At the SOGGA level, the Va_Nb^{×} defect in ZrTi3NbN5 (R3m) (40-atom supercell) shows a density of states within about 0.4 eV of the Fermi level of 0.382 states/eV per atom.
At the DFT (PBEsol) level, Ti8C3P2N3 (P-3m1) shows a density of states within about 0.4 eV of the Fermi level of 0.340 states/eV per atom.